{"formula": "ZrMo2O8", "sg": "C2/c", "case": "tantalum dopant on a zirconium site (TaZr), 1 of 4 replaced", "xc": "HSE06 hybrid DFT", "calculated widest gap near the Fermi level [eV]": 3.477, "calculated gap between filled and empty levels [eV]": 0.083, "net spin moment of the cell [μB]": 1, "largest spin moment on one atom [μB]": 0.221}
{"formula": "ordered GeS0.5Te0.5", "sg": "Pmc21", "case": "2D slab, 4 monolayers", "xc": "SG4", "remark": "doubtful", "ionization potential [eV]": 3.87}
{"formula": "CaAuBi2", "sg": "I4/mmm", "case": "(100) surface, 4.7 Å film", "xc": "GGA-PBEsol", "density of states within about 0.2 eV of the Fermi level [states/eV per atom]": 0.467}
{"formula": "Pt4AgCu5", "case": "(101) surface slab, thickness ≈ 8 Å, indexed as {501} in the underlying tetragonal cell, Ru substituted for the outermost Cu", "xc": "HSE06 hybrid DFT", "magnetic moment [μB/atom]": 0.14}